First-principles data

compound & functional & result \\
\hline
Cmc2_1 Si2N2O(110)/R3m InGaZnO4(11-20) junction & r2SCAN+rVV10 with HSE06 band edges & VBM of Si2N2O relative to InGaZnO4 0.808 eV; CBM of Si2N2O relative to InGaZnO4 4.47 eV \\
P-3m1 PtS2(0001)/P2_1/m V2O5(001) junction & r2SCAN+rVV10 with HSE06 band edges & VBM of PtS2 relative to V2O5 2.24 eV; CBM of PtS2 relative to V2O5 0.608 eV \\
Pm-3m SrTiO3(110)/P2_1/m TiS3(001) junction, coincidence cell 2 & r2SCAN+rVV10 with HSE06 band edges & VBM of SrTiO3 relative to TiS3 -1.08 eV; CBM of SrTiO3 relative to TiS3 1.17 eV \\
Pm-3m CsPbBr3(100)/Fd-3m Si(100) junction & r2SCAN+rVV10 with HSE06 band edges & VBM of CsPbBr3 relative to Si -0.264 eV; CBM of CsPbBr3 relative to Si -0.357 eV \\
Pnma MoO3(100)/Pm-3m CsPbBr3(100) junction & r2SCAN+rVV10 with HSE06 band edges & VBM of MoO3 relative to CsPbBr3 -2.80 eV; CBM of MoO3 relative to CsPbBr3 -0.616 eV \\
Fm-3m NaCl(110)/Pnma SrTa2O6(001) junction, coincidence cell 3 & r2SCAN+rVV10 with HSE06 band edges & VBM of NaCl relative to SrTa2O6 -0.605 eV; CBM of NaCl relative to SrTa2O6 1.28 eV \\
Fddd RuGa2(001)/P-3m1 CaCd2Sb2(0001) junction & r2SCAN+rVV10 with HSE06 band edges & VBM of RuGa2 relative to CaCd2Sb2 0.564 eV; CBM of RuGa2 relative to CaCd2Sb2 0.574 eV \\
Fm-3m BaS(100)/Fm-3m BaSe(100) junction & r2SCAN+rVV10 with HSE06 band edges & VBM of BaS relative to BaSe -0.742 eV; CBM of BaS relative to BaSe -0.344 eV \\
P4_2/mnm MgF2(110)/P3_221 SiO2(10-10) junction, coincidence cell 2 & r2SCAN+rVV10 with HSE06 band edges & VBM of MgF2 relative to SiO2 -1.99 eV; CBM of MgF2 relative to SiO2 -0.227 eV \\
R-3m YOF(0001)/Pnma YCuS2(001) junction & r2SCAN+rVV10 with HSE06 band edges & VBM of YOF relative to YCuS2 -1.34 eV; CBM of YOF relative to YCuS2 2.66 eV \\
Fm-3m LiI(100) on R-3c GaBO3(10-11) & r2SCAN+rVV10 with HSE06 band edges & VBM of LiI relative to GaBO3 3.30 eV; CBM of LiI relative to GaBO3 1.96 eV \\
P4/nmm LaCuOS(001) on Pbca ZnSb(100) & r2SCAN+rVV10 with HSE06 band edges & VBM of LaCuOS relative to ZnSb -0.227 eV; CBM of LaCuOS relative to ZnSb 1.97 eV \\